Calculated properties

A defect pair of Ba incorporated on the Hf sublattice and F incorporated on the O sublattice (BaHf–FO) in baddeleyite-type hafnium oxide was studied in HSE06 (remark: the host may rearrange around Ba_Hf–F_O(+1)), where its net spin moment at charge +1 equals 0 μ_B.